DFT results

1. Ta3MoAs4P4 [Cm], W substituting for Ta (next to 5 As, 3 P and 3 Ta), 1 in 9: v2-sregTM average DOS within approximately ±0.4 eV of the Fermi level 0.354 states/eV per atom
2. Zr2PtPdCu2In2 [P-4m2], neutral In vacancy, 32-atom cell: BLYP average DOS within approximately ±0.4 eV of the Fermi level 0.541 states/eV per atom
3. MgY5Sc4(110) surface [P4/mmm, #123], 9.7 Å film: MACE-MPA-0 (machine-learned potential) surface energy 0.85 J m⁻²
4. Na6AsBi(11-20) surface [P-6m2, #187], 5.2 Å film: HISS computed minimum vertical band gap 0.834 eV